Computed values

- wurtzite-phase AlN(0001) layer between two molybdenum (110) contacts held at the same potential, 10 cation planes thick, bcc Mo strained to fit the film, abrupt single-domain model, planes counted from the interface that the polarization points away from: r2SCAN+rVV10 (remark: not checked against measurements) out-of-plane polar cation-anion offset in cation plane 1 0.60 Å, out-of-plane polar cation-anion offset in cation plane 2 0.59 Å, out-of-plane polar cation-anion offset in cation plane 3 0.60 Å, out-of-plane polar cation-anion offset in cation plane 4 0.60 Å, out-of-plane polar cation-anion offset in cation plane 5 0.59 Å, out-of-plane polar cation-anion offset in cation plane 6 0.60 Å
- wurtzite-phase Al<sub>0.67</sub>Sc<sub>0.33</sub>N(0001) layer between two tungsten (110) contacts held at the same potential, 6 cation planes thick, ordered alloy with zigzag chains of the rarer cation, bcc W strained to fit the film, abrupt single-domain model, planes counted from the interface that the polarization points away from: r2SCAN+rVV10 (remark: not checked against measurements) out-of-plane polar cation-anion offset in cation plane 1 0.55 Å, out-of-plane polar cation-anion offset in cation plane 2 0.53 Å, out-of-plane polar cation-anion offset in cation plane 3 0.53 Å, out-of-plane polar cation-anion offset in cation plane 4 0.53 Å, out-of-plane polar cation-anion offset in cation plane 5 0.52 Å, out-of-plane polar cation-anion offset in cation plane 6 0.56 Å
- tetragonal-phase (P4mm) BaTiO<sub>3</sub>(001) with SrO-terminated SrMoO<sub>3</sub>(001) top and bottom contacts shorted together, 17 cation planes thick, ending in TiO2, cubic perovskite SrMoO3 strained to fit the film, abrupt single-domain model, planes counted from the interface that the polarization points away from: r2SCAN+rVV10 (remark: not checked against measurements) out-of-plane polar cation-anion offset in cation plane 1 0.12 Å, out-of-plane polar cation-anion offset in cation plane 2 0.10 Å, out-of-plane polar cation-anion offset in cation plane 3 0.10 Å, out-of-plane polar cation-anion offset in cation plane 4 0.09 Å, out-of-plane polar cation-anion offset in cation plane 5 0.11 Å, out-of-plane polar cation-anion offset in cation plane 6 0.09 Å
- wurtzite GaN(0001) film sandwiched between Ti-terminated TiC(111) electrodes under short-circuit conditions, 8 cation layers, rock-salt TiC strained to match the film, abrupt interfaces, single domain, layers numbered along the polarization direction: r2SCAN+rVV10 (remark: not checked against measurements) out-of-plane polar cation-anion offset in cation plane 1 0.64 Å, out-of-plane polar cation-anion offset in cation plane 2 0.65 Å, out-of-plane polar cation-anion offset in cation plane 3 0.65 Å, out-of-plane polar cation-anion offset in cation plane 4 0.65 Å, out-of-plane polar cation-anion offset in cation plane 5 0.65 Å, out-of-plane polar cation-anion offset in cation plane 6 0.65 Å